Within r2SCAN+rVV10, SrAg2AlSe4 [I222] is found to have a reflectivity for light of wavelength 450 nm of 24 %, a reflectivity for light of wavelength 550 nm of 18 %, a reflectivity for light of wavelength 633 nm of 16 % and a reflectivity for light of wavelength 650 nm of 16 %.
BaAg5 [F-43m] was studied in r²SCAN, where its reflectivity for light of wavelength 450 nm equals 53 %, its reflectivity for light of wavelength 550 nm equals 59 %, its reflectivity for light of wavelength 633 nm equals 62 % and its reflectivity for light of wavelength 650 nm equals 63 %.
Within r²SCAN, Ta5Ru6Cu [Immm] is found to have a reflectivity for light of wavelength 450 nm of 57 %, a reflectivity for light of wavelength 550 nm of 52 %, a reflectivity for light of wavelength 633 nm of 51 % and a reflectivity for light of wavelength 650 nm of 51 %.
Within r²SCAN, Mg2TlIn [R-3m] is found to have a reflectivity for light of wavelength 450 nm of 82 %, a reflectivity for light of wavelength 550 nm of 67 %, a reflectivity for light of wavelength 633 nm of 70 % and a reflectivity for light of wavelength 650 nm of 73 %.